{"compound": "bare Co(0001)", "system": "surface Co atom (bonded to 9 Co, and to N of the adsorbate; 0.2 Å above the adsorbate-free surface's top heavy atom) beside reacted SiMe3(NHSiMe3) (split into C5H16NSi2 (on Co) and CH3 (on Co)), coverage 0.68 per nm²", "method": "r2SCAN+rVV10", "remark": "other products may be lower", "shortest bond length Co-Co [Å]": 2.47, "longest bond length Co-Co [Å]": 2.58, "bond length Co-N (to the adsorbate) [Å]": 2.13}